Calculations on NaInO2 (R-3m) (-0.75% uniaxial strain along [0001]) with PBEsol yield a shear modulus (Hill average) of 60.07 GPa, a Young's modulus (Hill average) of 150.6 GPa, an elastic constant C11 of 225.2 GPa, an elastic constant C12 of 77.02 GPa and an elastic constant C13 of 48.17 GPa.